First-principles data

## amorphous SiO2 with 4.1 OH/nm², band of the symmetric N-C stretch of CH3 bonded to N (mixed with the rock of CH3 bonded to N; one mode per cell) at the reacting site after the step O-H* + O-Hf(C5H5)(NMe2)2* → (O)2Hf(C5H5)(NMe2)* + HNMe2 (earlier: HfCp(NMe2)3 binds at O-H and loses NMe2 as HNMe2), cell area 1.5 nm²
r2SCAN+rVV10 results
remark: one small patch, and a learned potential made the glass; the product may have lower forms
average length of the stretching bonds: 1.467 angstrom
Cartesian harmonic force constant k coupling the two atoms along their bond: 18.2 eV/Å²
band composition (share of the assigned motion): 46 %

## hydroxyl-covered (0001) face of alpha-Al2O3 with 15.3 bridged OH groups/nm², band of the O-C stretch of CH3 bonded to O (mixed with the rock of CH3 bonded to O; the higher in wavenumber of 2 such; one mode per cell) at the reacting site after the step O-H* + Hf(OMe)4 → O-Hf(OMe)3* + MeOH, cell area 1.4 nm²
DFT (PBEsol) results
remark: the product may have lower forms
average length of the stretching bonds: 1.388 angstrom

## Si(100)-(2×1):H with one H bonded to each Si of every dimer, band of the symmetric C-H stretch of CH3 bonded to O (2 modes per cell) at the reacting site after the step Si-H* + Si(nPr)(OMe)3 → Si-Si(nPr)(OMe)2* + MeOH, cell area 1.2 nm²
rev-vdW-DF2 results
remark: the product may have lower forms
average length of the stretching bonds: 1.106 angstrom

## otherwise hydrogen-terminated Ge(110) surface, band of the antisymmetric Si-Cl stretch of Cl bonded to Si (one mode per cell) at the reacting site after the step SiH2Cl2(g) → SiHCl2* + H* (at two bonded surface atoms (bare Ge and bare Ge)), cell area 1.4 nm²
r2SCAN+rVV10 results
remark: the product may have lower forms
average length of the stretching bonds: 2.056 angstrom
Cartesian harmonic force constant k coupling the two atoms along their bond: 14.4 eV/Å²

## hydroxylated MgO(111), with 13.1 bridging OH per nm², band of the antisymmetric Mo-O stretch of O bonded to Mo (one mode per cell) at the reacting site after the step O-H* + MoO2Cl2 → O-MoO2Cl* + HCl, 0.9 nm² cell
rev-vdW-DF2 results
remark: the product may have lower forms
average length of the stretching bonds: 1.717 angstrom

## (10-10) surface of AlN with one NH2 group bonded to each outermost aluminum and one hydrogen atom to each outermost nitrogen, band of the Al-N stretch of NH2 bonded to Al (mixed with the rock of NH2 bonded to Al; motion of the slab's own bonds; the higher in wavenumber of 2 such; one mode per cell) at the reacting site before the step N-H* + Hf(NMe2)4 → N-Hf(NMe2)3* + HNMe2, cell area 0.9 nm²
DFT (PBEsol) results
average length of the stretching bonds: 1.843 angstrom

## hydroxylated m-HfO2(-111) surface (OH coverage: 2.3 nm⁻² terminal, 2.3 nm⁻² bridging), band of the Hf-O stretch of O bonded to two Hf (mixed with the skeletal bend at Hf bonded to two Cl and two O; one mode per cell) at the reacting site after the step O-H* + O-HfCl3* → (O)2HfCl2* + HCl (earlier: HfCl4 binds at O-H and loses Cl as HCl), cell area 1.3 nm²
rev-vdW-DF2 results
remark: the product may have lower forms
average length of the stretching bonds: 2.036 angstrom

## clean Si0.75Ge0.25(001)-2×1, band of the symmetric Si-H stretch of SiH3 bonded to Si (one mode per cell) at the reacting site after the step SiH4(g) → SiH3* + H* (at the two atoms of one dimer (bare Si and bare Si)), cell area 2.4 nm²
DFT (PBEsol) results
remark: the product may have lower forms
average length of the stretching bonds: 1.501 angstrom

## β-Si3N4(0001) with NH2 and NH coverages of 6.0 and 6.0 nm⁻², band of the C-H stretch of CH3 bonded to N (the 2nd highest in wavenumber of 3 such; 3 modes per cell) at the reacting site after the step N-H* + SiMe2(NMe2)2 → N-SiMe(NMe2)2* + CH4, cell area 1.5 nm²
rev-vdW-DF2 results
remark: the product may have lower forms
average length of the stretching bonds: 1.109 angstrom

## 4H-SiC(0001):H (1 H per top Si), band of the Si-H stretch of SiH bonded to three C (the higher in wavenumber of 2 such; 2 modes per cell) at the reacting site after the step Si-H* + HfCl4 → Si-HfCl3* + HCl, cell area 1.0 nm²
rev-vdW-DF2 results
remark: the product may have lower forms
average length of the stretching bonds: 1.494 angstrom